- monoclinic hafnia, indium–titanium defect pair (InHf–TiHf), charge 0, spin 1/2, about C1 symmetry, nucleus: O with 3 Hf at 2.14 to 2.22 Å and 1 Ti at 2.27 Å, 2.85 Å from the atom with the most spin: hybrid DFT (HSE06) (remark: a lower, rearranged state exists) net p spin on the atom (in its PAW sphere) 0.015 electrons
- α-Al2O3 (space group R-3c), Si on Al's site next to Zr on Al's site, charge +1, spin 1/2, about C1 symmetry, nucleus: O with 1 Si at 1.69 Å, 2 Al at 1.90 to 2.17 Å and 1 Zr at 2.09 Å, 2.09 Å from the atom with the most spin: hybrid DFT (HSE06) (remark: this charge is never the stable one) net p spin on the atom (in its PAW sphere) 0.015 electrons
- rutile germania, aluminum–aluminum defect pair (AlGe–AlGe), charge -1, spin 1/2, about Cs symmetry, nucleus: O with 2 Ge at 1.85 to 1.87 Å and 1 Al at 1.91 Å, 2.67 Å from the atom with the most spin, mean of 2 alike: hybrid DFT (HSE06) net p spin on the atom (in its PAW sphere) 0.023 electrons
- monoclinic zirconium dioxide (space group P2₁/c, monoclinic), indium on the zirconium site (InZr), charge 0, spin 1/2, about C1 symmetry, nucleus: O with 2 Zr at 2.04 to 2.11 Å and 1 In at 2.10 Å, 2.72 Å from the atom with the most spin: hybrid DFT (HSE06) (remark: a lower, rearranged state exists) net p spin on the atom (in its PAW sphere) 0.027 electrons